First-principles data

amorphous Al2O3 with 7.2 OH per nm², tetrakis(dimethylamido)hafnium adsorbed on a full inhibitor layer of acetic acid (bound by AcOH + OH* → C2H3O2* + H2O; 5.4 per nm²), 1.11 nm² cell, gas at 10 Pa by transition-state theory on ωB97M-V//r2SCAN+rVV10 (remark: not checked against measurements; one patch of a glass that a learned potential made; the reference layer relaxed to a lower form; the slab has a lower form; with estimated vibrations) -> base-10 logarithm of the equilibrium fractional coverage of the intact adsorbate at 250 °C, without reactions -8.3
bare Ru(0001) surface, (cyclopentadienyl)tris(dimethylamido)hafnium adsorbed on a full inhibitor layer of butanal (bound by butanal → C4H7O* + ½ H2; 3.8 per nm²), lateral cell area 1.57 nm², under 10 Pa of gas by transition-state theory on r2SCAN+rVV10 (remark: not checked against measurements; with estimated vibrations) -> base-10 logarithm of the equilibrium fractional coverage of the intact adsorbate at 250 °C, without reactions -8.7
amorphous SiO2 film surface with an areal OH density of 4.1/nm², MoOCl4 adsorbed on a full inhibitor layer of ethanol (bound by EtOH + OH* → C2H5O* + H2O; 3.4 per nm²), less one molecule per cell,, lateral cell area 1.45 nm², under 10 Pa of gas by transition-state theory on ωB97M-V//r2SCAN+rVV10 (remark: not checked against measurements; one patch of a glass that a learned potential made; the slab has a lower form; with estimated vibrations) -> base-10 logarithm of the equilibrium fractional coverage of the intact adsorbate at 400 °C, without reactions -6.1
bare W(110) surface, SiH2I2 adsorbed on a full inhibitor layer of aniline (bound by aniline → C6H6N* + ½ H2; 2.0 per nm²), lateral cell area 1.48 nm², under 10 Pa of gas by transition-state theory on rev-vdW-DF2//r2SCAN+rVV10 (remark: not checked against measurements; with estimated vibrations) -> base-10 logarithm of the equilibrium fractional coverage of the intact adsorbate at 400 °C, without reactions 0.0
hydroxylated monoclinic ZrO2(-111), with 4.5 bridging OH per nm², tricarbonyl(trimethylenemethane)ruthenium adsorbed, 1.33 nm² cell, gas at 10 Pa by transition-state theory on r2SCAN+rVV10 (remark: not checked against measurements) -> base-10 logarithm of the equilibrium fractional coverage of the intact adsorbate at 250 °C, without reactions -6.8
amorphous HfO2 film surface with an areal OH density of 6.7/nm², HfCl4 adsorbed on a full inhibitor layer of HCOOH (bound by HCOOH + OH* → CHO2* + H2O; 6.7 per nm²), less one molecule per cell,, lateral cell area 1.19 nm², under 10 Pa of gas by transition-state theory on HSE06-D3(BJ)//r2SCAN+rVV10 (remark: not checked against measurements; one patch of a glass that a learned potential made; with estimated vibrations) -> base-10 logarithm of the equilibrium fractional coverage of the intact adsorbate at 250 °C, without reactions -1.0
bare Mo(110) surface, MoCl5 adsorbed, lateral cell area 1.12 nm², under 10 Pa of gas by transition-state theory on r2SCAN+rVV10 (remark: a lower, reacted state exists) -> base-10 logarithm of the equilibrium fractional coverage of the intact adsorbate at 250 °C, without reactions 0.0
non-crystalline Si3N4 with 4.3 surface NH2 and 4.3 surface NH per square nanometer, (dimethylamino)dimethyl(3,3,3-trifluoropropyl)silane adsorbed, lateral cell area 1.16 nm², under 10 Pa of gas by transition-state theory on r2SCAN+rVV10 (remark: not checked against measurements; one patch of a glass that a learned potential made; the slab has a lower form) -> base-10 logarithm of the equilibrium fractional coverage of the intact adsorbate at 250 °C, without reactions -7.0